DFT results

[r2SCAN] LaCo5P3 [Cmcm], (130) surface, ending in P (out of Co2P) over half a plane of La, 2 Co, 2 Co (out of Co2P) and 2 P: work function = 3.85 eV
[r2SCAN+rVV10 with HSE06 band edges] ordered Hg0.25Zn0.75Se [Pmn21], Hg vacancy (V_Hg) (remark: further charges may be stable): emission FWHM at 300 K for electron capture in charge state -1 = 0.33 eV
[r2SCAN] Sc2Rh5SiB2 [P4/mbm], neutral Sc vacancy (V_Sc), at the Sc-rich extreme: E_f = 3.51 eV
[r2SCAN+rVV10] In0.754Al0.246P [F-43m], random substitutional alloy: avg. NN spacing (In–P) = 2.54 angstrom, avg. NN spacing (Al–P) = 2.39 angstrom